formula, case, functional, remark, result
a-GeSe₂, "reaction Ge-Se + H2S → Ge-SH + H-Se of one molecule with one Ge-Se bond, at one 2.39 Å bond picked as typical, with the attacked Ge bonded to 4 Se, and the leaving Se to 1 Se and 1 Ge at an angle of 102° to the bond, at the transition state", r²SCAN+rVV10, a learned potential made the glass; the highest of 3 saddles, ν_imag (rest of the glass frozen) 419 cm-1; Ge–Se distance for the scissile bond (attacked to departing atom) 3.63 angstrom; separation between the Ge under attack and the incoming molecule's S 2.34 angstrom; internuclear distance r from the transferred H to the S of the attacking molecule 1.40 angstrom; interatomic distance between the departing Se and the migrating H 2.28 angstrom
BPSG with an atomic ratio B:P:Si = 3:2:14 (modeled as Si₂₈B₆P₄O₇₅), "reaction Si-O + H2S → Si-SH + H-O of one molecule with one Si-O bond, TS for attack on Si with 4 O ligands, at one bond of length 1.62 Å selected for a low transition state, leaving O attached to 2 Si at 144° relative to the bond", r²SCAN+rVV10, the glass is a bond-switching model, ν_imag (rest of the glass frozen) 793 cm-1; Si–O distance for the scissile bond (attacked to departing atom) 1.86 angstrom; separation between the Si under attack and the incoming molecule's S 2.33 angstrom; internuclear distance r from the transferred H to the S of the attacking molecule 1.55 angstrom; interatomic distance between the departing O and the migrating H 1.28 angstrom
a-La₂Si₂O₇, "reaction La-O + H2S → La-SH + H-O of one molecule with one La-O bond, at one 2.64 Å bond picked for a low transition state and for a low product, with the attacked La bonded to 9 O, and the leaving O to 3 La at angles of 95° and 138° to the bond, at the transition state", r²SCAN+rVV10, a learned potential made the glass; other bonds change too; the attacked bond doesn't fully break, ν_imag (rest of the glass frozen) 99 cm-1; La–O distance for the scissile bond (attacked to departing atom) 2.86 angstrom; separation between the La under attack and the incoming molecule's S 3.55 angstrom; internuclear distance r from the transferred H to the S of the attacking molecule 1.35 angstrom; interatomic distance between the departing O and the migrating H 2.17 angstrom
a-Si₂N₂O, "reaction Si-N + HCl → Si-Cl + H-N of one molecule with one Si-N bond, at one 1.87 Å bond picked for a low product, with the attacked Si bonded to 1 O and 3 N, and the leaving N to 3 Si at angles of 89° and 153° to the bond, at the transition state", r²SCAN+rVV10, a learned potential made the glass, ν_imag (rest of the glass frozen) 868 cm-1; Si–N distance for the scissile bond (attacked to departing atom) 2.07 angstrom; separation between the Si under attack and the incoming molecule's Cl 2.48 angstrom; internuclear distance r from the transferred H to the Cl of the attacking molecule 1.49 angstrom; interatomic distance between the departing N and the migrating H 1.58 angstrom
hydrogenated amorphous silicon carbide (SiC:H) with 42% H (modelled as Si40C44H60), "reaction Si-CH3 + H2S → Si-SH + CH4 of one molecule with one Si-CH3 bond, at one 1.86 Å bond picked as typical, with the attacked Si bonded to 4 C, and the leaving C to 3 H and 1 Si at angles of 107°, 113° and 114° to the bond, at the transition state", r²SCAN+rVV10, the glass is a bond-switching model; the highest of 2 saddles, ν_imag (rest of the glass frozen) 101 cm-1; Si–C distance for the scissile bond (attacked to departing atom) 3.13 angstrom; separation between the Si under attack and the incoming molecule's S 3.67 angstrom; internuclear distance r from the transferred H to the S of the attacking molecule 2.58 angstrom; interatomic distance between the departing C and the migrating H 1.09 angstrom
a-Si₄O₅N₂, "reaction Si-N + H2 → Si-H + H-N of one molecule with one Si-N bond, at one 1.84 Å bond picked for a low transition state and for a low product, with the attacked Si bonded to 3 O and 1 N, and the leaving N to 3 Si at angles of 110° and 142° to the bond, at the transition state", r²SCAN+rVV10, a learned potential made the glass, ν_imag (rest of the glass frozen) 472 cm-1; Si–N distance for the scissile bond (attacked to departing atom) 2.63 angstrom; distance between the attacked Si and the attacking H of the molecule 1.85 angstrom; attacking hydrogen–transferred hydrogen separation 0.82 angstrom; interatomic distance between the departing N and the migrating H 1.77 angstrom
amorphous SiOCN with 11% H (modelled as Si40O40N18C10H14), "reaction Si-C + H2S → Si-SH + H-C of one molecule with one Si-C bond, at one 1.88 Å bond picked as typical, with the attacked Si bonded to 2 O, 1 N and 1 C, and the leaving C to 2 H and 2 Si at angles of 106°, 106° and 129° to the bond, at the transition state", r²SCAN+rVV10, the glass is a bond-switching model, ν_imag (rest of the glass frozen) 774 cm-1; Si–C distance for the scissile bond (attacked to departing atom) 2.19 angstrom; separation between the Si under attack and the incoming molecule's S 2.62 angstrom; internuclear distance r from the transferred H to the S of the attacking molecule 1.74 angstrom; interatomic distance between the departing C and the migrating H 1.28 angstrom